DFT results

Crystal; Space group; Theory; Result
Sr4SeS3; Pm-3m; r2SCAN with spin–orbit coupling; r2SCAN+SOC band gap 2.76 eV
Rb3AgHg2F9; P-3m1; r2SCAN meta-GGA; mean atomic volume 18 A^3/atom
BaCr2As2; I4/mmm; r2SCAN meta-GGA; "average partial charge on barium by Bader partitioning 1.34 e; average partial charge on chromium by Bader partitioning 0.75 e; average partial charge on arsenic by Bader partitioning -1.42 e"
Cu2Si2AsP3; C2; r2SCAN meta-GGA; "absorption cross section per unit volume of a small sphere in water from 400 to 700 nm 12 μm²/μm³; absorption cross section per unit volume of a small sphere in water from 700 to 1350 nm 15 μm²/μm³"
Ba2CaGaTe5; Cmc2_1; r2SCAN+rVV10; "conduction-band density-of-states effective mass 0.88 mₑ; conduction-band effective DOS at 300 K 2.1e+19 cm⁻³; energy of the next same-spin conduction band above the lowest conduction band 0.02 eV; effective mass of holes 1.5 mₑ; density of states effective mass of holes 1.7 mₑ; VB effective density of states at 300 K 5.5e+19 cm⁻³"
La3Pt2Ag2Ge4; Immm; r2SCAN meta-GGA; "shortest Pt–Ge distance 2.47 angstrom; shortest Ag–Ge distance 2.67 angstrom; shortest La–Pt distance 3.24 angstrom; shortest La–Ge distance 3.27 angstrom"
Nb3CS3; P21/m; r2SCAN meta-GGA; "optical dielectric constant (real part, 633 nm) 4.1; dielectric loss factor ε″ at 633 nm wavelength 21"
Li4CaAs2; R-3m; r2SCAN with spin–orbit coupling; r2SCAN+SOC band gap 1.28 eV